First-principles data

transition-state theory with Eckart tunneling on ωB97M-V//ωB97X-D3(BJ) gives the gas-phase ligand exchange Ir(EtCp)(CO)2 + Al(CH3)3 → Ir(CH3)(CO)2 + Al(EtCp)(CH3)2 (remark: not checked against measurements) a log10 of the ratio of reaction rate to collision rate at 100 °C in the high-pressure limit of -23.3, a log10 of the ratio of reaction rate to collision rate at 200 °C in the high-pressure limit of -19.1, a log10 of the ratio of reaction rate to collision rate at 300 °C in the high-pressure limit of -16.9 and a log10 of the ratio of reaction rate to collision rate at 400 °C in the high-pressure limit of -15.3.
transition-state theory with Eckart tunneling on ωB97M-V//ωB97X-D3(BJ) predicts that the protonolysis reaction MoO<sub>2</sub>Cl<sub>2</sub>(g) + CH<sub>3</sub>SH(g) → MoO<sub>2</sub>(CH<sub>3</sub>S)Cl(g) + HCl(g) (remark: this method missed its lab check on rates) has a log10 of the ratio of reaction rate to collision rate at 100 °C in the high-pressure limit of -13.6, a log10 of the ratio of reaction rate to collision rate at 200 °C in the high-pressure limit of -11.8, a log10 of the ratio of reaction rate to collision rate at 300 °C in the high-pressure limit of -10.6 and a log10 of the ratio of reaction rate to collision rate at 400 °C in the high-pressure limit of -9.8.